DFT results

Formula & Symmetry & System & Theory & Remark & Result \\
\hline
amorphous SiO$_{2}$ with 4.1 OH groups/nm² & - & intact adsorbed (benzene)(1,3-cyclohexadiene)ruthenium, surface coverage 0.69 nm⁻² & r2SCAN on r2SCAN+rVV10 geometries & one small patch, and a learned potential made the glass; the surface is metastable, as it has a lower form & adsorption-induced vacuum level shift ΔE$_{vac}$ (relative to the surface without adsorbate) -0.22 eV \\
amorphous HfO$_{2}$ sandwiched between TiN(001) electrodes with 5.2 additional O atoms/nm² & - & Hf atom (bonded to 7 O at 2.09 to 2.23 Å and 1 N at 2.66 Å; 2.6 Å into the amorphous HfO2 from the electrode's outer plane) in a stack & r2SCAN ΔSCF & atoms' shifts narrowly missed their lab check; one small model of the interface; the stack has a lower, rebuilt form; the oxide's binding energies are probably too high & Hf 4f binding energy relative to gas-phase HfF$_{4}$ (solid referenced to the Fermi level, gas to the vacuum level) -8.87 eV \\
beta-Si3N4 & P63/m & O on N's site, charge -2, spin 1/2, on the N site with 3 Si at a mean 1.74 Å, about C1 symmetry, nucleus: Si with 1 O at 1.65 Å and 3 N at 1.75 to 1.82 Å, with the most spin & HSE06 & this charge is never the stable one; the isotropic part lacks core polarization & ²⁹Si isotropic hyperfine coupling constant -268 MHz; ²⁹Si anisotropic HFCC A$_{aniso}$ (A∥ = A$_{iso}$ + 2A_aniso) -25.6 MHz \\
an isolated pair of neutral As and Ag atoms & - & lowest electronic state found, spin-unrestricted & scalar-relativistic r2SCAN & - & expectation value of the total spin-squared operator S² at r = 0.8 Å 0.00; expectation value of the total spin-squared operator S² at r = 0.9 Å 0.00; expectation value of the total spin-squared operator S² at r = 1 Å 2.01; expectation value of the total spin-squared operator S² at r = 1.1 Å 2.01; expectation value of the total spin-squared operator S² at r = 1.2 Å 2.01; expectation value of the total spin-squared operator S² at r = 1.3 Å 2.01 \\
bare tungsten(110) & - & HfCl4 adsorbed on a full inhibitor layer of benzenethiol (bound by PhSH → C6H5* + S* + ½ H2; 2.0 per nm²), less one molecule per cell,, in-plane cell area 1.48 nm² & transition-state theory on optB88-vdW//r2SCAN+rVV10 & not checked against measurements; with estimated vibrations & Arrhenius E$_{a}$ for molecular desorption at 250 °C 2.32 eV; log10 of the rate coefficient for molecular desorption in s⁻¹ at 150 °C -9.3; log10 of the rate coefficient for molecular desorption in s⁻¹ at 250 °C -4.0; log10 of the rate coefficient for molecular desorption in s⁻¹ at 350 °C -0.5 \\
gas-phase dissociation MoCp2H2⁻ → MoCp2H⁻ + H & - & - & ωB97M-V//ωB97X-D3(BJ) & not checked against measurements; the ion is at best metastable & reaction energy for dissociation at 0 K 1.67 eV \\
a free-standing (110) film of 8 cation layers cut from polar orthorhombic (Pca21) HfO2 & - & polar axis c, with 3 × (O replaced by 2 F) on each face per 36 Å² cell & PBEsol on r2SCAN+rVV10 geometries & not checked against measurements; it may have no barrier to the lower form; only metastable & surface formation energy (mean of both faces, relative to the crystal and free HF and H2O at 0 K) -0.83 J/m^2; energy above the monoclinic bulk (space group P21/c), with HF and H$_{2}$O referenced to the free molecules at 0 K -176.1 meV per cation; substitution energy per O replaced with 2 F, relative to the clean slab, with HF as reactant and H$_{2}$O as by-product (negative if exothermic) -1.907 eV; abs. face-to-face vacuum-level offset 0.00 eV \\
Sn atom dissolved interstitially in amorphous Si$_{3}$N$_{4}$ & - & charge q = +2, E$_{F}$ − E$_{VBM}$ = E$_{g}$/2, mean of the per-cell minimum-energy sites & r2SCAN+rVV10 on r2SCAN geometries & not checked against measurements; a learned potential made the glass; the guest binds to a flaw of the glass in some cells & incorporation energy with respect to bulk Sn 2.32 eV; solution energy relative to an isolated Sn atom -1.07 eV \\
gas-phase reaction GeCl2(NMe2)2 → GeCl2(NMe2) + NMe2 & - & - & PBE0-D3(BJ) & - & reactant Ge-N distance to the leaving group 1.802 Å; total Wiberg-Mayer bond order to the leaving ligand 0.89; relaxed force constant of the cleaved bond, before cleavage 349 N/m; sum of Bader atomic charges over the leaving ligand in the reactant -0.47 e; bond snapping energy (electronic, unrelaxed fragments) 318 kJ mol⁻¹ \\
Gd,Ta-codoped polar orthorhombic ZrO$_{2}$ (Pca2₁) with 6.25% Gd and 6.25% Ta on the cation sites & - & zero external stress, single Zr$_{28}$Gd$_{2}$Ta$_{2}$O$_{64}$ SQS cell, concerted ferroelectric switching by O migration across the cation layers via Pbcm & PBEsol & the same calculation in r2SCAN+rVV10 missed its lab check; real films switch at far lower fields & forward intrinsic coercive field (maximum-slope estimate from the switching path) 14.5 MV/cm; intrinsic coercive field from max. dE/dP along the path, backward switching 14.7 MV/cm \\
a-Al$_{2}$O$_{3}$ with Mo(110) top and bottom electrodes & - & O atom (bonded to 2 Al at 1.70 to 1.80 Å and 1 Mo at 2.37 Å; 2.4 Å into the amorphous Al2O3 from the electrode's outer plane) in a stack & LAK ΔSCF on r2SCAN geometries & atoms' shifts narrowly missed their lab check; one small model of the interface; the stack has a lower, rebuilt form; the shift's zero is unsure by a few tenths of an eV & oxygen 1s binding energy minus its average over the amorphous Al$_{2}$O$_{3}$ region 3 to 5.5 Å away from the metal -0.80 eV \\
H–Si(111) (one Si–H bond per top-layer atom) & - & N atom (in C9H24HfN3; bonded to 2 C and Hf; one of 3 alike) of the adsorbed product of the step Si-H* + Hf(NEtMe)4 → Si-Hf(NEtMe)3* + HNEtMe, surface coverage 0.87 nm⁻² & r2SCAN ΔSCF on r2SCAN+rVV10 geometries & not checked against measurements; the product may have lower forms & N 1s BE shift with respect to N attached to 2 C and one Hf in gas-phase tetrakis(ethylmethylamino)hafnium 0.21 eV; N 1s initial-state shift vs. N bonded to 2 C and Hf in TEMAHf vapor 1.39 eV; contribution of final-state effects to the N 1s XPS shift relative to nitrogen bonded to 2 C and Hf in gaseous tetrakis(ethylmethylamido)hafnium -1.18 eV \\
the gas-phase dissociative electron attachment e⁻ + SiH3(dmae) → SiH3 + dmae⁻ & - & dmae: 2-dimethylaminoethoxo & PBE0-D3(BJ)//ωB97X-D3(BJ) & not checked against measurements & 0 K thermochemical threshold energy 2.82 eV \\
LuPd2Si2 & I4/mmm & - & PBEsol & not checked against measurements & ħ²ω_p² (Drude, E ∥ a) 21.6 eV²; ħ²ω_p² (Drude, E ∥ c) 47.2 eV² \\
single Li atom on suspended monolayer h-BN with a six-atom nanopore (one ring missing), 6 rim atoms each saturated by one H & - & - & RPBE on r2SCAN+rVV10 geometries & the same calculation in r2SCAN+rVV10 missed its lab check & depth of the deepest binding site below the free-atom energy (positive if bound) 0.06 eV; penetration transition-state energy vs. free atom 0.33 eV; energy change from an adatom on the pristine sheet to the most stable site -0.13 eV; energy change from an adatom on the pristine sheet to the transition state for crossing the sheet 0.27 eV \\
Ga-doped rutile TiO$_{2}$ with 4 Ga replacing Ti and 2 O vacancies per 8 formula units & - & lowest in energy of the arrangements tried, relaxed to σ$_{ij}$ = 0, P1 space group, indexed on the ideal rutile cell with a ≤ b & LDA & not checked against measurements; the rutile cell is probably only metastable; undoped rutile TiO2 comes out much too soft; includes local shifts around the defects & mean polar off-centring of titanium along the a axis 0.050 Å; avg. Ti polar shift ∥ b 0.069 Å; mean polar off-centring of titanium along the c axis 0.081 Å; ionic polarization P$_{ion}$ (nominal charges) 8.9 μC/cm2 \\